Relaxed structures from a DFT study of interstitial Ti at the Lomer edge dislocation in Ge (Fd-3m)

They can include metastable forms and reference structures, such as a clean host or a free molecule. Learned potentials proposed many of the starting structures, and made any amorphous part.

The defect in the dipole's cell (Ge560Ti, charge -1, net moment 1 μB), relaxed in r2SCAN:
561
Lattice="19.962 -20.1924 -2.0262 19.9653 20.1924 1.9898 0 0 16.0607" pbc="T T T"
Ge 32.734 -6.376 -0.061
Ge 30.723 -4.866 -0.065
Ge 20.043 -18.032 -0.019
Ge 18.158 -16.552 -0.019
Ge 22.149 -16.588 -0.022
Ge 20.494 -12.264 -0.019
Ge 24.505 -12.264 -0.024
Ge 16.587 -12.211 -0.015
Ge 12.65 -12.103 -0.013
Ge 14.655 -10.774 -0.014
Ge 18.561 -10.789 -0.016
Ge 22.505 -10.81 -0.021
Ge 26.576 -10.841 -0.025
Ge 8.654 -6.777 -0.009
Ge 12.648 -6.774 -0.013
Ge 16.527 -6.607 -0.014
Ge 20.417 -6.473 -0.016
Ge 24.493 -6.41 -0.005
Ge 28.609 -6.323 -0.034
Ge 10.65 -5.477 -0.011
Ge 6.791 -5.268 -0.009
Ge 14.512 -5.265 -0.013
Ge 18.363 -5.05 -0.015
Ge 22.371 -5.017 -0.024
Ge 34.859 -4.971 -0.039
Ge 26.494 -4.92 0.02
Ge 9.395 -1.314 -0.011
Ge 11.884 -1.313 -0.011
Ge 5.641 -0.82 -0.006
Ge 15.625 -0.813 -0.017
Ge 1.615 -0.743 -0.004
Ge 19.639 -0.726 -0.017
Ge 37.508 -0.692 -0.038
Ge 23.52 -0.562 -0.04
Ge 33.406 -0.559 -0.038
Ge 28.044 -0.855 0.142
Ge 19.691 -19.442 1.989
Ge 22.334 -15.153 1.986
Ge 18.352 -15.132 1.988
Ge 20.392 -13.695 1.987
Ge 24.424 -13.732 1.983
Ge 16.512 -13.585 1.992
Ge 10.648 -9.433 1.997
Ge 14.663 -9.431 1.993
Ge 18.569 -9.39 1.991
Ge 22.516 -9.354 1.985
Ge 26.588 -9.334 1.982
Ge 30.628 -9.345 1.979
Ge 8.636 -8.108 1.998
Ge 12.659 -8.106 1.995
Ge 16.589 -7.981 1.993
Ge 20.501 -7.908 1.989
Ge 24.522 -7.903 1.984
Ge 28.614 -7.83 1.98
Ge 10.646 -4.176 1.997
Ge 6.877 -3.908 1.999
Ge 14.416 -3.903 1.996
Ge 18.155 -3.627 1.99
Ge 22.108 -3.598 1.988
Ge 31.009 -3.451 1.975
Ge 35.065 -3.518 1.974
Ge 26.61 -3.401 1.983
Ge 8.874 -2.602 1.997
Ge 12.414 -2.6 1.997
Ge 28.831 -2.289 1.983
Ge 5.206 -2.218 2.002
Ge 16.08 -2.207 1.992
Ge 20.023 -2.133 1.991
Ge 37.214 -2.117 1.971
Ge 33.141 -1.999 1.974
Ge 23.822 -1.92 1.99
Ti 26.026 -0.672 1.985
Ge 8.27 1.973 2
Ge 12.989 1.976 1.994
Ge 4.104 2.116 2.004
Ge 17.134 2.131 1.99
Ge 21.094 2.233 1.987
Ge 36.047 2.218 1.972
Ge 24.873 2.414 1.984
Ge 28.766 2.509 1.98
Ge 32.351 2.594 1.977
Ge 10.631 3.244 1.997
Ge 6.299 3.499 2
Ge 14.95 3.507 1.994
Ge 19.018 3.652 1.99
Ge 22.884 3.812 1.987
Ge 26.773 3.867 1.982
Ge 34.359 3.898 1.976
Ge 30.53 4.121 1.979
Ge 8.623 7.83 1.998
Ge 12.672 7.825 1.994
Ge 16.748 7.929 1.991
Ge 20.747 7.948 1.987
Ge 24.662 7.979 1.983
Ge 28.595 8.097 1.981
Ge 10.653 9.331 1.995
Ge 14.687 9.342 1.991
Ge 18.744 9.388 1.989
Ge 22.694 9.404 1.984
Ge 26.591 9.421 1.982
Ge 30.608 9.422 1.979
Ge 24.747 13.58 1.982
Ge 16.858 13.733 1.987
Ge 20.879 13.699 1.986
Ge 22.914 15.134 1.986
Ge 18.944 15.158 1.988
Ge 28.047 -0.859 3.823
Ge 26.493 -4.92 3.946
Ge 25.402 1.002 3.925
Ge 20.049 -18.033 3.996
Ge 22.153 -16.587 3.994
Ge 18.167 -16.55 3.996
Ge 20.493 -12.265 3.995
Ge 24.505 -12.264 3.99
Ge 16.587 -12.212 3.999
Ge 12.649 -12.106 3.997
Ge 14.653 -10.777 3.998
Ge 18.561 -10.789 3.997
Ge 22.504 -10.81 3.991
Ge 26.576 -10.841 3.988
Ge 8.655 -6.777 4.007
Ge 12.649 -6.775 4.003
Ge 16.526 -6.608 4.001
Ge 20.417 -6.473 3.993
Ge 24.493 -6.41 3.972
Ge 32.732 -6.372 4.014
Ge 28.608 -6.321 3.993
Ge 10.65 -5.478 4.005
Ge 6.792 -5.268 4.007
Ge 14.512 -5.266 4.003
Ge 18.361 -5.051 3.996
Ge 22.371 -5.017 4
Ge 34.857 -4.969 3.987
Ge 30.72 -4.862 4.018
Ge 9.395 -1.314 4.005
Ge 11.883 -1.313 4.005
Ge 5.642 -0.82 4.011
Ge 15.625 -0.813 4.001
Ge 1.615 -0.742 4.013
Ge 19.637 -0.725 3.999
Ge 37.508 -0.691 3.979
Ge 23.519 -0.558 4.014
Ge 33.405 -0.559 3.985
Ge 7.866 0.556 4.009
Ge 13.403 0.562 4.002
Ge 3.766 0.697 4.012
Ge 17.488 0.713 3.998
Ge 35.623 0.817 3.982
Ge 21.434 0.858 4.016
Ge 29.338 1.191 3.968
Ge 31.838 1.288 3.972
Ge 10.638 4.779 4.006
Ge 6.434 4.962 4.008
Ge 14.838 4.966 4.004
Ge 18.884 5.07 4.006
Ge 22.827 5.134 4.032
Ge 26.737 5.254 3.976
Ge 34.465 5.26 3.982
Ge 30.586 5.444 3.976
Ge 8.591 6.312 4.007
Ge 12.688 6.312 4.005
Ge 16.803 6.473 4.004
Ge 20.809 6.552 4.017
Ge 24.726 6.609 3.992
Ge 32.586 6.749 3.979
Ge 28.601 6.764 3.987
Ge 14.704 10.836 4.003
Ge 18.759 10.832 4.001
Ge 22.701 10.795 3.994
Ge 26.597 10.762 3.99
Ge 24.675 12.211 3.991
Ge 12.703 12.342 4.004
Ge 16.764 12.276 4
Ge 20.775 12.275 3.996
Ge 19.152 16.589 3.997
Ge 23.106 16.552 3.994
Ge 21.237 18.039 3.994
Ge 19.687 -19.442 6.004
Ge 22.335 -15.152 6.001
Ge 18.355 -15.131 6.004
Ge 20.394 -13.693 6.002
Ge 24.425 -13.731 5.998
Ge 16.514 -13.585 6.006
Ge 10.648 -9.436 6.012
Ge 14.66 -9.436 6.008
Ge 18.568 -9.392 6.004
Ge 22.518 -9.347 5.992
Ge 26.586 -9.335 5.995
Ge 30.626 -9.349 6.003
Ge 8.637 -8.108 6.015
Ge 12.659 -8.108 6.01
Ge 16.586 -7.985 6.007
Ge 20.498 -7.907 6
Ge 24.525 -7.892 5.982
Ge 28.612 -7.835 5.995
Ge 10.647 -4.175 6.012
Ge 6.874 -3.906 6.015
Ge 14.423 -3.903 6.011
Ge 18.175 -3.631 6.003
Ge 22.175 -3.57 5.996
Ge 26.297 -3.491 5.973
Ge 34.968 -3.497 5.99
Ge 30.658 -3.289 6.001
Ge 8.874 -2.601 6.013
Ge 12.418 -2.6 6.011
Ge 5.199 -2.218 6.018
Ge 16.095 -2.213 6.005
Ge 20.05 -2.139 5.999
Ge 24.072 -2.053 5.959
Ge 37.161 -2.111 5.986
Ge 28.319 -2.039 5.963
Ge 32.996 -1.982 5.99
Ge 8.273 1.973 6.016
Ge 13.001 1.976 6.011
Ge 4.107 2.116 6.02
Ge 17.16 2.127 6.009
Ge 21.136 2.214 6.037
Ge 36.06 2.219 5.987
Ge 25.101 2.26 6.009
Ge 28.807 2.527 5.961
Ge 32.373 2.58 5.978
Ge 10.637 3.243 6.014
Ge 6.302 3.499 6.016
Ge 14.968 3.504 6.013
Ge 19.052 3.646 6.02
Ge 23.03 3.678 6.013
Ge 26.831 3.89 5.981
Ge 34.372 3.896 5.988
Ge 30.573 4.126 5.973
Ge 8.623 7.83 6.015
Ge 12.672 7.826 6.014
Ge 16.748 7.93 6.014
Ge 20.742 7.956 6.023
Ge 24.668 7.98 5.999
Ge 28.595 8.095 5.995
Ge 10.653 9.332 6.015
Ge 14.687 9.342 6.015
Ge 18.74 9.395 6.018
Ge 22.696 9.403 6.003
Ge 26.594 9.424 6
Ge 30.607 9.42 5.993
Ge 24.748 13.581 6
Ge 16.857 13.735 6.013
Ge 20.879 13.7 6.006
Ge 22.915 15.135 6.001
Ge 18.944 15.158 6.005
Ge 20.049 -18.033 8.011
Ge 22.153 -16.587 8.008
Ge 18.17 -16.548 8.012
Ge 20.495 -12.261 8.008
Ge 24.503 -12.262 8.005
Ge 16.587 -12.212 8.015
Ge 12.646 -12.115 8.017
Ge 14.65 -10.782 8.016
Ge 18.56 -10.788 8.013
Ge 22.505 -10.805 8.002
Ge 26.573 -10.84 8.003
Ge 8.653 -6.776 8.022
Ge 12.646 -6.775 8.018
Ge 16.522 -6.61 8.015
Ge 20.405 -6.476 8.006
Ge 24.437 -6.444 8.004
Ge 28.565 -6.309 7.998
Ge 32.68 -6.33 8.006
Ge 10.648 -5.477 8.02
Ge 6.789 -5.267 8.022
Ge 14.509 -5.267 8.018
Ge 18.357 -5.053 8.011
Ge 22.348 -5.016 8.003
Ge 34.825 -4.956 7.998
Ge 26.402 -4.944 7.993
Ge 30.635 -4.804 8.006
Ge 9.4 -1.311 8.02
Ge 11.892 -1.312 8.02
Ge 5.64 -0.82 8.026
Ge 15.651 -0.817 8.014
Ge 1.609 -0.744 8.027
Ge 19.683 -0.739 8.012
Ge 23.721 -0.688 8.001
Ge 37.497 -0.691 7.994
Ge 27.855 -0.59 7.966
Ge 33.39 -0.561 7.997
Ge 7.867 0.556 8.024
Ge 13.42 0.558 8.016
Ge 3.764 0.697 8.027
Ge 17.524 0.703 8.011
Ge 21.559 0.765 8.009
Ge 25.606 0.815 7.988
Ge 35.618 0.821 7.995
Ge 29.36 1.296 7.999
Ge 31.853 1.305 7.995
Ge 10.641 4.779 8.022
Ge 6.435 4.962 8.024
Ge 14.847 4.964 8.02
Ge 18.896 5.061 8.026
Ge 22.879 5.079 8.021
Ge 26.746 5.25 7.997
Ge 34.468 5.258 7.996
Ge 30.595 5.439 7.985
Ge 8.592 6.312 8.022
Ge 12.692 6.31 8.022
Ge 16.813 6.468 8.023
Ge 20.843 6.512 8.019
Ge 24.737 6.604 8.004
Ge 32.59 6.749 7.992
Ge 28.61 6.758 8.001
Ge 14.707 10.828 8.031
Ge 18.757 10.838 8.023
Ge 22.704 10.795 8.011
Ge 26.6 10.762 8.008
Ge 24.677 12.211 8.008
Ge 12.708 12.326 8.04
Ge 16.761 12.277 8.023
Ge 20.777 12.274 8.013
Ge 19.115 16.595 8.012
Ge 23.093 16.554 8.009
Ge 21.216 18.04 8.009
Ge 19.687 -19.442 10.019
Ge 22.335 -15.151 10.016
Ge 18.357 -15.128 10.02
Ge 20.396 -13.689 10.018
Ge 24.424 -13.73 10.013
Ge 16.514 -13.584 10.024
Ge 10.647 -9.436 10.027
Ge 14.658 -9.436 10.023
Ge 18.566 -9.391 10.021
Ge 22.505 -9.358 10.016
Ge 26.575 -9.337 10.012
Ge 30.612 -9.335 10.008
Ge 8.636 -8.108 10.028
Ge 12.657 -8.108 10.025
Ge 16.584 -7.984 10.023
Ge 20.495 -7.905 10.019
Ge 24.506 -7.909 10.014
Ge 28.587 -7.82 10.01
Ge 10.648 -4.175 10.027
Ge 6.874 -3.904 10.029
Ge 14.424 -3.904 10.025
Ge 18.176 -3.635 10.02
Ge 22.163 -3.591 10.018
Ge 26.274 -3.5 10.013
Ge 34.955 -3.495 10.006
Ge 30.619 -3.26 10.008
Ge 8.876 -2.599 10.028
Ge 12.42 -2.601 10.027
Ge 5.197 -2.219 10.033
Ge 16.099 -2.215 10.022
Ge 20.053 -2.147 10.02
Ge 24.076 -2.099 10.017
Ge 37.153 -2.111 10.001
Ge 28.243 -1.979 10.012
Ge 32.98 -1.977 10.005
Ge 8.274 1.973 10.031
Ge 13.011 1.973 10.024
Ge 4.106 2.115 10.035
Ge 17.181 2.118 10.02
Ge 21.197 2.164 10.016
Ge 25.158 2.211 10.014
Ge 36.062 2.219 10.003
Ge 28.831 2.58 10.009
Ge 32.379 2.588 10.008
Ge 10.641 3.241 10.027
Ge 6.303 3.499 10.031
Ge 14.982 3.497 10.024
Ge 19.092 3.611 10.019
Ge 23.078 3.645 10.017
Ge 26.834 3.896 10.011
Ge 34.379 3.899 10.007
Ge 30.601 4.158 10.009
Ge 8.621 7.83 10.03
Ge 12.673 7.824 10.031
Ge 16.75 7.928 10.027
Ge 20.757 7.939 10.019
Ge 24.673 7.974 10.014
Ge 28.6 8.088 10.011
Ge 10.652 9.329 10.033
Ge 14.69 9.336 10.032
Ge 18.75 9.382 10.023
Ge 22.701 9.398 10.016
Ge 26.599 9.418 10.013
Ge 30.609 9.417 10.009
Ge 24.743 13.584 10.014
Ge 16.834 13.749 10.023
Ge 20.869 13.704 10.019
Ge 22.907 15.137 10.016
Ge 18.928 15.161 10.019
Ge 20.049 -18.032 12.026
Ge 22.152 -16.586 12.023
Ge 18.168 -16.548 12.026
Ge 20.494 -12.262 12.029
Ge 24.503 -12.263 12.022
Ge 16.588 -12.21 12.031
Ge 12.649 -12.106 12.038
Ge 14.653 -10.776 12.034
Ge 18.561 -10.787 12.03
Ge 22.504 -10.805 12.029
Ge 26.572 -10.84 12.021
Ge 8.652 -6.777 12.036
Ge 12.646 -6.775 12.032
Ge 16.522 -6.609 12.031
Ge 20.406 -6.476 12.03
Ge 24.438 -6.444 12.025
Ge 28.566 -6.31 12.022
Ge 32.68 -6.331 12.009
Ge 10.647 -5.477 12.035
Ge 6.788 -5.268 12.036
Ge 14.509 -5.266 12.033
Ge 18.357 -5.053 12.03
Ge 22.349 -5.016 12.033
Ge 34.827 -4.96 12.011
Ge 26.403 -4.944 12.033
Ge 30.636 -4.805 12.01
Ge 9.4 -1.311 12.035
Ge 11.892 -1.312 12.034
Ge 5.639 -0.82 12.04
Ge 15.65 -0.817 12.03
Ge 1.609 -0.744 12.042
Ge 19.683 -0.739 12.029
Ge 23.721 -0.688 12.032
Ge 37.497 -0.691 12.008
Ge 33.39 -0.561 12.013
Ge 7.866 0.556 12.038
Ge 13.42 0.558 12.031
Ge 3.764 0.696 12.042
Ge 17.523 0.703 12.029
Ge 21.559 0.765 12.025
Ge 25.606 0.815 12.04
Ge 35.618 0.821 12.01
Ge 29.361 1.296 12.02
Ge 31.854 1.306 12.021
Ge 10.641 4.777 12.034
Ge 6.434 4.962 12.038
Ge 14.85 4.96 12.029
Ge 18.9 5.056 12.013
Ge 22.881 5.078 12.012
Ge 26.747 5.249 12.027
Ge 34.469 5.258 12.017
Ge 30.596 5.439 12.033
Ge 8.591 6.31 12.036
Ge 12.695 6.303 12.032
Ge 16.819 6.46 12.022
Ge 20.845 6.51 12.018
Ge 24.738 6.604 12.023
Ge 32.591 6.75 12.022
Ge 28.611 6.758 12.022
Ge 14.694 10.842 12.031
Ge 18.751 10.84 12.022
Ge 22.701 10.796 12.02
Ge 26.598 10.762 12.018
Ge 24.675 12.212 12.019
Ge 12.687 12.349 12.033
Ge 16.753 12.282 12.026
Ge 20.772 12.275 12.023
Ge 19.108 16.595 12.027
Ge 23.089 16.554 12.025
Ge 21.212 18.04 12.025
Ge 27.856 -0.59 12.06
Ge 19.691 -19.442 14.033
Ge 22.333 -15.152 14.032
Ge 18.352 -15.131 14.036
Ge 20.391 -13.694 14.034
Ge 24.423 -13.732 14.029
Ge 16.512 -13.583 14.039
Ge 10.648 -9.433 14.042
Ge 14.663 -9.431 14.039
Ge 18.569 -9.391 14.039
Ge 30.627 -9.35 14.015
Ge 22.519 -9.347 14.039
Ge 26.586 -9.336 14.028
Ge 8.635 -8.108 14.044
Ge 12.659 -8.106 14.04
Ge 16.588 -7.981 14.039
Ge 20.499 -7.906 14.038
Ge 24.526 -7.892 14.046
Ge 28.613 -7.836 14.025
Ge 10.647 -4.175 14.042
Ge 6.874 -3.906 14.043
Ge 14.423 -3.903 14.04
Ge 18.175 -3.631 14.037
Ge 22.175 -3.571 14.039
Ge 34.97 -3.5 14.019
Ge 30.659 -3.29 14.015
Ge 8.874 -2.601 14.041
Ge 12.418 -2.601 14.042
Ge 5.198 -2.219 14.047
Ge 16.095 -2.213 14.039
Ge 20.051 -2.14 14.042
Ge 37.161 -2.112 14.015
Ge 32.997 -1.984 14.019
Ge 8.273 1.973 14.045
Ge 13.002 1.975 14.037
Ge 4.106 2.116 14.049
Ge 17.162 2.125 14.033
Ge 21.139 2.212 13.998
Ge 36.061 2.219 14.018
Ge 25.103 2.26 14.019
Ge 32.374 2.58 14.039
Ge 10.637 3.242 14.041
Ge 6.301 3.499 14.046
Ge 14.97 3.501 14.037
Ge 19.054 3.642 14.021
Ge 23.032 3.677 14.021
Ge 26.833 3.89 14.042
Ge 34.373 3.896 14.026
Ge 30.574 4.127 14.044
Ge 8.621 7.829 14.042
Ge 12.672 7.823 14.035
Ge 16.753 7.922 14.027
Ge 20.743 7.954 14.012
Ge 24.669 7.98 14.027
Ge 28.595 8.094 14.027
Ge 10.651 9.329 14.036
Ge 14.692 9.331 14.028
Ge 18.741 9.392 14.023
Ge 22.697 9.401 14.026
Ge 26.594 9.423 14.026
Ge 30.607 9.42 14.025
Ge 24.743 13.582 14.027
Ge 16.837 13.742 14.036
Ge 20.869 13.702 14.032
Ge 22.907 15.135 14.031
Ge 18.928 15.16 14.034
Ge 26.298 -3.491 14.053
Ge 24.072 -2.054 14.075
Ge 28.319 -2.038 14.064
Ge 28.809 2.528 14.057
Ge 13.403 0.561 16.046
Ge 17.489 0.712 16.044
Ge 35.624 0.817 16.023
Ge 21.436 0.857 16.02
Ge 31.838 1.287 16.043
Ge 10.637 4.778 16.049
Ge 14.839 4.965 16.043
Ge 18.885 5.069 16.033
Ge 22.828 5.133 16.001
Ge 26.738 5.254 16.048
Ge 34.466 5.261 16.031
Ge 30.586 5.444 16.043
Ge 12.687 6.311 16.046
Ge 16.805 6.471 16.04
Ge 20.809 6.551 16.02
Ge 24.727 6.609 16.034
Ge 32.586 6.749 16.035
Ge 28.601 6.764 16.035
Ge 14.71 10.823 16.032
Ge 18.76 10.83 16.038
Ge 22.701 10.794 16.035
Ge 26.597 10.761 16.035
Ge 24.675 12.21 16.034
Ge 12.711 12.322 16.026
Ge 16.764 12.271 16.039
Ge 20.775 12.273 16.038
Ge 19.115 16.594 16.042
Ge 23.092 16.553 16.039
Ge 21.216 18.039 16.039
Ge 7.866 0.556 16.053
Ge 3.766 0.697 16.056
Ge 25.4 1.002 16.104
Ge 29.338 1.193 16.051
Ge 6.433 4.962 16.053
Ge 8.59 6.312 16.051
